[derived from G0W0 from r2SCAN] NbTeI [R3m, #160], gap: G0W0, wavelength: 1064, thickness: 500: computed G₀W₀ quasiparticle band gap = 0.80 eV
[derived from G0W0 from r2SCAN] In3PO4 [P1, #1]: computed G₀W₀ quasiparticle band gap = 1.25 eV
[derived from G0W0 from r2SCAN] BaInSnH [P3m1]: computed G₀W₀ quasiparticle band gap = 0.82 eV
[derived from G0W0 from r2SCAN] corundum-type In2O3: computed G₀W₀ quasiparticle band gap = 2.99 eV [measured: band gap = 3.0 eV (corundum type, approximate)]
[derived from G0W0 from r2SCAN] CaY2GeCl4 [P-3m1], gap: G0W0, wavelength: 1064, thickness: 500: computed G₀W₀ quasiparticle band gap = 0.93 eV
[derived from G0W0 from r2SCAN] La3Sr2N3H4 [I4/mmm, #139]: computed G₀W₀ quasiparticle band gap = 0.97 eV